Computed values

Calculations on CaNiPt<sub>4</sub> (space group P-6m2) with r²SCAN yield a formation energy of -0.5 eV atom⁻¹.

Calculations on BeZnSi<sub>2</sub>As<sub>4</sub> (space group P-42c) with r²SCAN yield a formation energy of -0.3 eV atom⁻¹.

With r2SCAN+rVV10, we obtain for AgGa<sub>11</sub>O<sub>12</sub>F<sub>12</sub> (space group C2) a formation energy of -2.3 eV atom⁻¹.

With HSE06+D3, we obtain for B<sub>15</sub>PN<sub>16</sub> (space group C2/m) a formation energy of -1.2 eV atom⁻¹.

With r²SCAN, we obtain for ScAl7P8 (space group P3m1) a formation energy of -0.8 eV atom⁻¹.

With HSE, we obtain for Li3Ba5Ag2Te5F5 (space group P-4) a formation energy of -2.4 eV atom⁻¹.

With GGA-PBEsol, we obtain for Hf2TiTa2OsAu2 (space group Pmma) a formation energy of -0.3 eV atom⁻¹.

Calculations on MgZnAs<sub>2</sub> (space group P2<sub>1</sub>/c) with r2SCAN+rVV10 yield a formation energy of -0.4 eV atom⁻¹.

With r2SCAN+D4, we obtain for GaGe<sub>2</sub>Si<sub>15</sub>Te<sub>2</sub> (space group C2/m) a formation energy of 0.0 eV atom⁻¹.

With r²SCAN, we obtain for Ba3YIn2O4 (space group P-42m) a formation energy of -2.4 eV atom⁻¹.

With r²SCAN, we obtain for Sm<sub>3</sub>Au<sub>3</sub>Sb<sub>4</sub> (space group I-43d) a formation energy of -1.0 eV atom⁻¹.

With r2SCAN+rVV10, we obtain for In<sub>17</sub>CmAs<sub>6</sub>Se<sub>36</sub> (space group P1) a formation energy of -0.6 eV atom⁻¹.